Calculated properties

crystal  symmetry  system  theory  remark  result
a shorted capacitor of wurtzite Al0.86B0.14N (0001) between N-ended MoN(0001) electrodes  -  8 cation planes thick, ordered alloy with zigzag chains of the rarer cation, NiAs-type MoN strained to fit the film, abrupt single-domain model  spin-polarized r2SCAN+rVV10 on geometries relaxed without spin  the same calculation in r2SCAN+rVV10 missed its lab check; the electrode is strained by up to 6.4%; an electrode reconstructed; sensitive to spin; includes any change in the interface's bonding  change in the electron barrier on polarization switching (pointing away from the electrode minus toward it) 1.42 eV
(110) surface of germanium with every outermost atom terminated by a single hydrogen atom  -  etch step (*Ge)(*GeH)2GeH + Br(g) → (*Ge)(*GeH)2Ge• + HBr(g) (Br• taking H), 1.36 nm² surface cell  r2SCAN+rVV10  other bonds change too; the etchant has already bound at the start; the saddle covers only a later part of the step; the saddle may be that of another motion; without the halogen atom's spin-orbit coupling  zero-point correction to the transition-state energy (relative to the separated reactants) 0.00 eV
dissociation of adsorbed SiClF3 into adsorbed SiF3 and Cl on F-covered, Si-terminated tetragonal WSi2(112) (9.6 F nm⁻²)  -  surface cell area 1.24 nm²  RPBE//rev-vdW-DF2  the surface itself rearranges; the barrier may be too high, as the path starts above the reactants' lowest state; the layer rearranges into a higher form than its reference, and a lower one may exist; may include a further rebuilding of the surface; the reactant is unbound in this method, so this means little  activation barrier from the adsorbed reactant 2.95 eV
supported Sb_5 cluster on bare GaAs(110)  -  lowest-lying isomer found, unreacted with the support  rev-vdW-DF2  the same calculation in r2SCAN+rVV10 missed its lab check  binding energy per atom against isolated adatoms (positive if bound) 0.76 eV; energy to detach one atom as an isolated adatom 0.50 eV; binding energy per atom against free atoms (positive if bound) 2.86 eV; energy to split into adsorbed clusters of 3 and 2 atoms 1.43 eV
amorphous indium-zinc oxide (2:1 In:Zn)  -  In atom (bonded to 5 O at 2.09 to 2.31 Å), melt-quench model no. 8, without defects  DFT-r2SCAN  such values missed their lab check, which had only other elements; a learned potential made the glass  quadrupole coupling C_Q of ¹¹⁵In 214 MHz; field-gradient asymmetry η 0.40
rearranged form of amorphous SiO2 with F  -  one impact of a neutral 50 eV Ar atom, incident at 30° from the normal, on a line that passes 1.22 Å from F at the top and 0.88 Å from O 3.1 Å below the top, slab at 0 K, at the moment of the greatest force on the projectile  DFT-r2SCAN  not checked against measurements; one trajectory, not a mean; a learned potential made the glass  potential energy (relative to the slab at rest and the projectile far away) 21.48 eV
gaseous SnMe(OMe)  -  name: methoxo(methyl)tin  G0W0@ωB97X-D3(BJ)//ωB97X-D3(BJ)  not checked against measurements  binding energy of occupied level 2 (counted from the highest, with levels of like energy grouped) 10.1 eV; binding energy of occupied level 3 (counted from the highest, with levels of like energy grouped) 10.6 eV; binding energy of occupied level 4 (counted from the highest, with levels of like energy grouped) 12.7 eV; binding energy of occupied level 5 (counted from the highest, with levels of like energy grouped) 13.9 eV; binding energy of occupied level 6 (counted from the highest, with levels of like energy grouped) 14.8 eV; binding energy of occupied level 7 (counted from the highest, with levels of like energy grouped) 15.1 eV
surface reaction MoO2I2(ads) + BH2(ads) → MoO2I(ads) + BH2I(ads) on Mo(111)  -  -  RPBE//rev-vdW-DF2  this method puts whole depositions too far uphill; a bond is so stretched that an adsorbate may be little more than its pieces; a pose with a barely broken bond is lower  reaction energy (each species adsorbed separately) 3.24 eV
amorphous indium-zinc oxide (1:5 In:Zn)  -  Zn atom (bonded to 4 O at 1.94 to 2.00 Å), melt-quench model no. 5, without defects  DFT-r2SCAN  such values missed their lab check; a learned potential made the glass  quadrupole coupling C_Q of ⁶⁷Zn 22.4 MHz; field-gradient asymmetry η 0.33
ZnO(10-10) (wurtzite, clean surface)  -  C atom (in C2H5Zn; bonded to 3 H and C) of the adsorbed product of the step ZnEt2 → ZnEt* + Et*, at a coverage of 0.75/nm²  PBEsol ΔSCF on r2SCAN+rVV10 geometries  its lab check passed, but had no case like this; the product may have lower forms  core-level C 1s binding energy (from the vacuum level of the adsorbate-free surface, calibrated to one measured line) 290.01 eV
(110) surface of silicon with every outermost atom terminated by a single hydrogen atom  -  etch step (*Si)(*SiH)2Si• + CHF3(g) → (*Si)(*SiH)2SiF + CHF2(g) (the dangling bond taking F from CHF3), 1.25 nm² surface cell  r2SCAN+rVV10  -  zero-point correction to the activation barrier (from the adsorbed state) -0.09 eV; zero-point correction to the transition-state energy (relative to the separated reactants) -0.08 eV; zero-point correction to the adsorption energy before reaction 0.01 eV; zero-point correction to the reaction energy (from the separated reactants to the separated products) -0.09 eV
reaction intermediate of HfI4 + TiCl4 → HfClI3 + TiCl3I (ligand exchange, gas phase)  -  singlet state, after bond formation but before bond cleavage  r2SCAN-D4//ωB97X-D3(BJ)  not checked against measurements  enthalpy at 298 K relative to the separated reactants 6.8 kJ/mol
reaction of H3PO4 with InF2(H2O)–NHIn(OH)2(H2O) (model compound for InN) that cleaves the In–N linkage in aqueous solution  -  3 additional explicit waters, etchant concentration 1 mol/L, via initial coordination of the entering group to the metal  LC-ωPBE-D3(BJ)/SMD//B3LYP-D4  this method missed its lab check; the metal has fewer neighbors than in many solids, so may react far more easily than its film; the metal may hold too few waters; ωB97M-V's barriers on metals are below measured ones; forms with a further bridge, which can be much lower, were left out  Gibbs energy barrier at 25 °C (largest rise from the reactants or any minimum reached first, even off the path) 83.9 kJ/mol; log10 of the Eyring rate per bond in s⁻¹ (25 °C, 1 mol/L of etchant) -1.9
layered hexagonal (held flat) AlN with Be on 8.33% of the cation sites and Zr on 8.33% of the cation sites  -  stress-free, one quasi-random Al40Be4Zr4N48 cell  r2SCAN+rVV10  -  mean Bader charge of Al 2.52 e; mean Bader charge of Be 1.75 e; mean Bader charge of Zr 2.31 e; mean Bader charge of N -2.44 e
protonolysis reaction In(CH3)3 + CH3C(O)OH → In(CH3C(O)O)(CH3)2 + CH4 in the gas phase  -  -  r2SCAN-D4//ωB97X-D3(BJ)  -  reaction enthalpy at 298 K -170.9 kJ/mol
amorphous In-Ga-Zn-O (In:Ga:Zn = 1:3:2)  -  O atom (of those within 4 Å) whose 1s level changes most at an O vacancy holding one H (charge -1; with two electrons trapped on metals)  LAK on r2SCAN geometries  such values missed their lab check; a learned potential made the glass; some sites may ionize in a larger cell; some sites aren't minima in HSE06; some sites include a lasting rearrangement of the glass; most sites are probably less stable than at charge +1  size of the quadrupole coupling C_Q of ¹⁷O (mean over the 3 sites where it's bonded to 1 In and 2 Ga) 4.47 MHz; size of the quadrupole coupling C_Q of ¹⁷O (mean over the 3 sites where it's bonded to 1 In, 1 Ga and 1 Zn) 4.19 MHz
pristine copper (111) substrate  -  O atom (in C11H10Co2O5; bonded to C; O-C 1.14 Å) of the adsorbed product of the step CCTBA → CO* + C11H10Co2O5* (CCTBA dissociates at its Co-C bond), at a coverage of 1.14/nm²  PBEsol ΔSCF on r2SCAN+rVV10 geometries  its lab check passed, but had no case like this; the product may have lower forms; a charge-transfer final state, so the main line may lie higher  core-level O 1s binding energy (from the Fermi level, calibrated to one measured line) 533.11 eV
POF3 adsorbed on Rh(100)  -  -  optB88-vdW//rev-vdW-DF2  the same calculation in rev-vdW-DF2 missed its lab check  adsorption energy (negative if bound) -0.84 eV; formation energy (against H2O(g), PH3(g), HF(g) and H2(g)) -2.76 eV
slab model of the tetragonal Hf0.5Zr0.5O2 (001) surface (P42/nmc, free-standing, 6 cation layers)  -  indexed with a = 3.6 Å, b = 3.6 Å, c = 5.2 Å, Hf and Zr on alternating planes, each surface with 1 × (2 F in place of one O) per 26 Å²  HSE06 on r2SCAN+rVV10 geometries  not checked against measurements; the film left that phase as it relaxed, and what it became depends on the search; the bare film is only metastable  energy change from the bare film (per O replaced by 2 F, taking up HF and giving off H2O, negative if favorable) -2.785 eV
CoSi2(111) (bare, Si-Co-Si termination)  -  surface Co atom (bonded to 7 Si, and to Ni of the adsorbate; 0.5 Å below the adsorbate-free surface's top heavy atom) beside intact adsorbed NiCp2, at a coverage of 0.91/nm²  r2SCAN ΔSCF on r2SCAN+rVV10 geometries  its lab check passed, but had no case like this; partly dissociated, with a bond stretched by over 18%  core-level Co 2p3/2 binding-energy shift (relative to the substrate's own line) -0.26 eV; initial-state part of the Co 2p3/2 shift (relative to the substrate's own line) -0.10 eV; final-state (screening) part of the Co 2p3/2 shift (relative to the substrate's own line) -0.16 eV
amorphous In-Ga-Zn-O (In:Ga:Zn = 4:1:1)  -  Ga atom (bonded to 4 O; 3.13 Å from the defect) at an O vacancy (charge +2; the missing O was bonded to 2 In and 1 Ga; nearest metals In at 2.0 Å, Ga at 2.1 Å, In at 2.7 Å, Zn at 3.1 Å and Ga at 3.1 Å)  LAK on r2SCAN geometries  such values missed their lab check; a learned potential made the glass  quadrupole coupling C_Q of ⁷¹Ga 12.2 MHz
HF2⁻-induced splitting of the Si–N bond of the water-solvated silicon nitride cluster SiF3-NHSiH3  -  2 additional explicit H₂O, etchant at 1 mol L⁻¹, alternative pathway (associative) rather than the lowest found  PBE0-D3(BJ)/SMD//B3LYP-D4  this method missed its lab check; ωB97M-V's Si-N barriers are far below those from measured etch rates  Gibbs energy barrier at 25 °C (largest rise from the reactants or any minimum reached first) 32.8 kJ/mol
single aluminum vacancy near the interface of fully strained Al0.5Ga0.5N on (0001)-oriented GaN  -  1.0 Å deep in Al0.5Ga0.5N, from interface 2 (N-polar (000-1) GaN against Al0.5Ga0.5N), 4-fold N coordinated  DFT-r2SCAN  one site in one model; the defect moves or rebonds away from this site; not converged with the cell's size; a broken-symmetry spin state; the same calculation in HSE06 missed its lab check  effective correlation energy U (charge +2) -0.68 eV
underdense amorphous InGaZnO4 of density 5.53 g/cm³  -  O atom (neighbours Zn at 1.89 Å (which has 4 O), Zn at 1.94 Å (4 O), In at 2.19 Å (6 O), In at 2.21 Å (5 O)), undefected host, quenched structure no. 5, broadening width 1 eV, energies corrected to reproduce the experimental peak in ZnO  LAK with a full core hole on r2SCAN geometries  not checked against measurements; a learned potential made the glass  peak cross-section of the O K-edge absorption (1st of 3 peaks) 0.80 Mb; peak cross-section of the O K-edge absorption (2nd of 3 peaks) 0.85 Mb; peak cross-section of the O K-edge absorption (3rd of 3 peaks) 0.65 Mb
ferroelectric o-phase (Pca21) Hf0.5Zr0.5O2 (001) layer between two grounded O-terminated RuO2 (100) contacts  -  8 cation planes thick, ordered alloy, rutile RuO2 strained to fit the film, abrupt single-domain model, polarization counted from cubic fluorite, with 1 O added for each outermost cation at its top interface, polarized away from the top interface, planes counted from the interface that the polarization points away from  r2SCAN+rVV10  not checked against measurements  out-of-plane polar cation-anion offset in cation plane 1 -0.10 Å; out-of-plane polar cation-anion offset in cation plane 2 0.17 Å; out-of-plane polar cation-anion offset in cation plane 3 0.19 Å; out-of-plane polar cation-anion offset in cation plane 4 0.19 Å; out-of-plane polar cation-anion offset in cation plane 5 0.19 Å; out-of-plane polar cation-anion offset in cation plane 6 0.19 Å
a Si vacancy near the interface of Si2N2O on Si(001)  -  7.8 Å into the Si from interface 1, at a site bonded to 4 Si  HISS  one site in one model; a nearby site is lower; a lower state of another sort isn't counted; the same calculation in HSE06 missed its lab check  effective correlation energy U (charge +1) 0.37 eV; effective correlation energy U (charge 0) 0.55 eV; effective correlation energy U (charge -1) 0.43 eV
Al3Ru2  I4/mmm, no. 139  vacancy-mediated migration of Co, at a Ru lattice site with a paired Ru vacancy, rich limits bounded by the pure elements or by spontaneously forming vacancies, no competing compounds included  RPBE on r2SCAN geometries  the same calculation in r2SCAN missed its lab check; an upper bound; diffusion in real samples may be far faster  activation energy of diffusion with equilibrium vacancies (Ru-rich) 5.19 eV; activation energy of diffusion with equilibrium vacancies (Al-rich) 3.51 eV
amorphous In-Ga-Zn-O (In:Ga:Zn = 2:1:2)  -  O atom (bonded to 2 In, 1 Ga and 1 Zn at 1.85 to 2.56 Å), melt-quench model no. 7, without defects  DFT-r2SCAN  such values missed their lab check; a learned potential made the glass  quadrupole coupling C_Q of ¹⁷O 3.42 MHz; field-gradient asymmetry η 0.88
NiAl  Pm-3m  in shear on (110) along [1-10], other stresses relaxed  DFT-r2SCAN  past the first instability in r2SCAN  distance between the Ni-Ni neighbours that the load stretches most (at 49% shear strain) 3.828 Å; distance between the Ni-Ni neighbours that the load stretches most (at 52.5% shear strain) 3.898 Å; distance between the Ni-Ni neighbours that the load stretches most (at 56% shear strain) 3.969 Å; distance between the Ni-Ni neighbours that the load stretches most (at 57.8% shear strain) 4.005 Å; distance between the Ni-Ni neighbours that the load stretches most (at 59.5% shear strain) 4.042 Å
gold  Fm-3m, no. 225  1/2⟨110⟩ dislocation with an angle of 60° between its Burgers vector and line direction, dislocation with b = 1/2⟨110⟩ lying along ⟨110⟩ in the (111) slip plane, periodic dipole model, 22 Å between cores  r2SCAN on PBEsol geometries  not checked against measurements  line energy (core and elastic parts) 0.288 eV/Å
NO* dissociation to N* + O* on Al-terminated ZrAl3(110) (D0₂₃ structure)  -  -  rev-vdW-DF2  -  N-O distance in the transition state (breaking bond) 1.72 Å; magnitude of the transition state's imaginary frequency (rigid slab) 505 cm-1; net Bader charge on the adsorbate in the transition state -2.62 e; zero-point correction to the forward barrier -0.05 eV
β-PbF2 (111) facet  -  reaction Pb* + F* + C2H6(g) → Pb(C2H5)* + HF(g) at a top Pb atom (originally bonded to 7 F), 1.35 nm² surface cell  RPBE//r2SCAN+rVV10  not checked against measurements; may include a rearrangement of the surface  reaction energy of the ligand's uptake 4.26 eV